Computed values

a shorted capacitor of wurtzite Al0.67Sc0.33N (0001) between Ti-ended TiN(111) electrodes (8 cation planes thick, ordered alloy with zigzag chains of the rarer cation, rock-salt TiN strained to fit the film, abrupt single-domain model, with 1/3 H added for each outermost cation at its top interface, polarized away from the top interface) was studied in r2SCAN+rVV10 (remark: not checked against measurements; the electrode is strained by up to 5.6%; includes any change in the interface's reconstruction), where its energy of H addition to the stoichiometric interface, relative to H₂ at 0 K, uncorrected equals -0.34 eV per H added.